{"formula": "monoclinic Ga2O3", "case": "nitrogen on the oxygen site, q = 0, 3-coordinate O site, point group Cs", "xc": "HSE06 at r2SCAN's lattice", "mean distance from N to 3 Ga neighbours (for the defect's N) [Å]": 1.905}